monoclinic zirconium oxide in P2$_1$/c, substitutional N impurity at the O site complexed with a substitutional Ga impurity at the Zr site, charge +1, spin 1/2, on the O site with 3 Zr at a mean 2.09 Å, about C1 symmetry, nucleus: Zr with 7 O at 2.01 to 2.38 Å and 1 N at 2.95 Å, 2.95 Å from the atom with the most spin | r2SCAN on HSE06 geometries (remark: this charge is never the stable one; the isotropic part is numerically unsure by about 3 MHz; the isotropic part lacks core polarization; in a test radical the isotropic part was over 25% off the all-electron value) | isotropic component of the ⁹¹Zr hyperfine tensor: -4.66 MHz